Simulation summary

| Formula | Functional | Remark | Result |
|---|---|---|---|
| melt-quenched amorphous Se₀.₆₄₇As₀.₁₇S₀.₁₂₃Ge₀.₀₆ | a learned potential | - | density 3.888 g/cm³; number density 32.46 atoms/nm³; mean coordination 2.295 |
| a-In$_{2}$O$_{3}$–SiO$_{2}$–Ga$_{2}$O$_{3}$–HfO$_{2}$ (62.4 mol% In$_{2}$O$_{3}$, 20.5 mol% SiO$_{2}$, 8.5 mol% Ga$_{2}$O$_{3}$, 8.5 mol% HfO$_{2}$) | r2SCAN with HSE06's shift | a learned potential made the glass | refractive index at 633 nm 2.010 |
| amorphous Al74La19Zr7 oxynitride with 38% N | r2SCAN with HSE06's shift | a learned potential made the glass | calculated Tauc gap 4.17 eV; refractive index at 633 nm 2.008 |
| melt-quenched amorphous silicon aluminum oxynitride (Si₀.₅₅Al₀.₄₅O₁.₀₆N₀.₄₇₆) | r2SCAN+rVV10 | a learned potential made the glass | density 2.918 g/cm³; Young's modulus 158 GPa; mean coordination of the cations 4.22; mean bond length 1.754 Å; formation energy -2.40 eV/atom |
| melt-quenched amorphous Hf₀.₆₂Sc₀.₃₈O₁.₈₁ | DFT (r2SCAN) | a learned potential made the glass | static dielectric constant 20.9 |
| melt-quenched amorphous Sn₀.₅₆Zn₀.₂₉W₀.₁₅O₁.₈₆ | r2SCAN with HSE06's shift | a learned potential made the glass | calculated Tauc gap 3.14 eV; refractive index at 633 nm 2.063 |
| melt-quenched amorphous Se₀.₅₂Sb₀.₄₈ | r2SCAN with HSE06's shift | a learned potential made the glass; this method failed a lab check: Tauc gap, between like materials | calculated Tauc gap 0.997 eV |
| melt-quenched amorphous Sn₀.₅₉Al₀.₂₃Si₀.₁₈O₁.₈₉ | r2SCAN with HSE06's shift | a learned potential made the glass | calculated Tauc gap 3.07 eV; refractive index at 633 nm 1.862 |
| melt-quenched amorphous Zr₀.₆₁Si₀.₃₉Ox | r2SCAN+rVV10 | a learned potential made the glass | density 4.211 g/cm³; Young's modulus 103 GPa; mean coordination of the cations 5.42; mean bond length 1.986 Å; formation energy -3.35 eV/atom |
| melt-quenched amorphous aluminum lanthanum oxynitride (Al₀.₅₈La₀.₄₂O₀.₆₄₄N₀.₅₇₁) | r2SCAN with HSE06's shift | a learned potential made the glass | calculated Tauc gap 3.52 eV; refractive index at 633 nm 2.143 |
| melt-quenched amorphous Ga₀.₅Zn₀.₅O₁.₂₅ | r2SCAN with HSE06's shift | a learned potential made the glass | refractive index at 633 nm 1.938 |
| melt-quenched amorphous silicon aluminum oxynitride (Si₀.₆Al₀.₄O₀.₉N₀.₆) | DFT (r2SCAN) | a learned potential made the glass | formation energy -2.158 eV/atom |
| melt-quenched amorphous silicon barium oxynitride (Si₀.₇₅Ba₀.₂₅O₀.₉₄₉N₀.₅₃₄) | r2SCAN with HSE06's shift | a learned potential made the glass | calculated Tauc gap 4.93 eV; refractive index at 633 nm 1.742 |
| amorphous As39Sb6Se33Te22 | hybrid DFT (HSE06) | a learned potential made the glass | calculated gap without tail states 1.67 eV |
| melt-quenched amorphous Te₀.₈₅Sb₀.₁₅ | r2SCAN+rVV10 | a learned potential made the glass | Young's modulus 19.8 GPa; formation energy 0.0806 eV/atom |
| melt-quenched amorphous Se₀.₅Ge₀.₃₁Ga₀.₁₁S₀.₀₈ | r2SCAN with HSE06's shift | a learned potential made the glass; this method failed a lab check: Tauc gap, between like materials | calculated Tauc gap 1.44 eV |